Calculations on BaCa2Bi2 (No. 164) with r²SCAN (remark: doubtful: the cell and its end members may not have kept one structure) yield an energy of mixing from Ba3Bi2 and Ca3Bi2 in the P-3m1 structure of -68.34 meV/atom.